First-principles data

| crystal | space group | system | method | E_surf [J/m2] |
|---|---|---|---|---|
| Pt4Ta (101) surface | I4/m | 13.3 Å thick film | PET-MAD-S 1.6 (machine-learned potential) | 2.40 |